Computed values

| Compound | System | Functional | Remark | Initial-state O 1s binding-energy shift (relative to its element's mean in the defect-free film) [eV] | Initial-state O 1s binding-energy shift (relative to the same atom without the defect) [eV] |
|---|---|---|---|---|---|
| amorphous InGaZnO4 (cooled at 270 K/ps) | O atom (bonded to 1 In and 2 Ga; to 2 In and 2 Ga without the defect; 3.89 Å from the defect) at an O vacancy holding one H (charge +1; as H on metal; the missing O was bonded to 1 In, 1 Ga and 2 Zn; nearest metals Ga at 1.9 Å, Zn at 2.4 Å, Zn at 2.5 Å, In at 2.8 Å and Ga at 3.3 Å) | r2SCAN meta-GGA | not checked against measurements; a learned potential made the glass; without the cell's charged background, about 0.2 eV higher per unit of positive charge; with the core hole its sign may differ | -0.01 | 0.05 |